Calculated properties

We ran RPA@r²SCAN on Pd2AgGe in P4/mmm (remark: doubtful: it includes the strain energy of another functional's geometry) and found that its E_f is -0.18 eV atom⁻¹.

When YCd2SrTe4 in Imma (Imma atomic arrangement with 62% mixed pairs) is calculated with MACE-MPA-0 (machine-learned potential), the G_Hill is 15.88 GPa, the Young's modulus (Voigt–Reuss–Hill average) is 41.89 GPa, the maximum zone-centre phonon frequency ω_max of the modelled cell is 141.2 cm⁻¹, the ΔE relative to the P2/m configuration is 5.072 meV atom⁻¹, the Poisson's ratio (Hill) is 0.319 and the polycrystalline longitudinal sound velocity is 3.182 km/s.

When TaZrHf2S8 in P3m1 (external pressure of 8 GPa) is calculated with r²SCAN+rVV10, the calculated energy gap is 0.00 eV.

We ran PET-OMAD-S (machine-learned potential) on Al4Ba in I4/mmm (-1.5% (001) biaxial strain) (remark: without LO-TO splitting) and found that its highest Γ-point phonon frequency is 324 cm⁻¹.